Calculated properties

amorphous HfO2 with 6.7 OH per nm², surface Hf atom (bonded to 6 O, and to O of the adsorbate; 3.1 Å below the adsorbate-free surface's top heavy atom) beside reacted hexafluoroacetylacetone (enol) (split into C5HF6O2 (on Hf) and H (on O)), coverage 0.84 per nm²
functional: r²SCAN ΔSCF on r²SCAN+rVV10 geometries
remark: its lab check passed, but had no case like this; one small patch, and a learned potential made the glass; other products may be lower; less sure for a transition metal in a compound
ΔE_B(Hf 4f7/2) relative to the substrate line: 0.65 eV
Hf 4f7/2 CLS in the initial-state approximation, relative to the substrate peak: 0.57 eV
final-state contribution to the Hf 4f7/2 core-level shift relative to the substrate peak: 0.08 eV

AlN(0001) with 75% NH2 and 25% NH3 on the top-layer Al sites, Al atom (bonded to 3 C, and to N of the surface) of intact adsorbed AlMe3, adsorption density 1.00 nm⁻²
functional: PBEsol ΔSCF on r²SCAN+rVV10 geometries
remark: its lab check passed, but had no case like this; the slab has an unscreened polarization field; the slab's own field lowers the top's lines by roughly 0.55 eV against the substrate's; its calibration, in a metal, may not carry over
Al 2p3/2 BE (vs. E_vac of the adsorbate-free surface, one-point calibration to experiment): 76.22 eV

cyclo[CH2CH2CH2CH2CH2CH2CH2CH2]* on Ru(0001)
functional: optB88-vdW//rev-vdW-DF2
remark: the same calculation in rev-vdW-DF2 missed its lab check on binding energies
free energy of adsorption with harmonic vibrational contributions at 200 °C and 10 Pa: 0.25 eV
free energy of adsorption with harmonic vibrational contributions at 300 °C and 10 Pa: 0.51 eV
free energy of adsorption with harmonic vibrational contributions at 400 °C and 10 Pa: 0.76 eV

In-doped polar orthorhombic ZrO2 (Pca2₁) with In on 6.25% of cation sites and charge-compensating vacancies on 1.56% of O sites, (111) growth plane, +2% biaxial strain, disorder represented by a single quasi-random Zr30In2O63 supercell
functional: DFT-r2SCAN
remark: not checked against measurements
lattice constant a: 5.339 angstrom
b-axis length: 5.121 angstrom
unit-cell edge c: 5.136 angstrom

bimolecular gas-phase addition step H2 + CrO2Cl2 → Cr(OH)2Cl2
functional: ωB97X-D3(BJ)
atomic charge of Cr in the first reactant from Hirshfeld population analysis: 0.70 e
reacting H–H bond distance in reactant 2: 0.76 angstrom
bond order (Mayer) of the second reactant's H-H bond involved in the reaction: 1.00

gas-phase electron-impact dissociative ionization RuF(NH2) + e⁻ → NH2⁺ + RuF + 2e⁻
functional: B2GP-PLYP-D3(BJ)//ωB97X-D3(BJ)
remark: not checked against measurements
thermodynamic threshold energy at 0 K: 14.45 eV

aqueous [Mg(NH3)(H2O)5]²⁺, octahedral, singlet
functional: ωB97M-V/SMD//B3LYP-D4 with no outer waters
HOMO energy: -11.855 eV
orbital energy of the possibly diffuse LUMO: 0.370 eV
continuum solvation energy: -863.5 kJ/mol
electric dipole moment μ (centre-of-mass origin): 3.34 D

fluorine incorporated in place of oxygen in an amorphous oxide of In, Ga and Zn in the atomic ratio 2:1:1, O site, originally CN = 3 with r(O–In) = 2.02, 2.06, 2.12 Å
functional: DFT-HSE06
remark: a learned potential made the glass; not checked against measurements; one site in one model; the ion has left its site, so it's more like an interstitial near a neutral vacancy
(+/-) level's depth below the conduction band minimum: -0.65 eV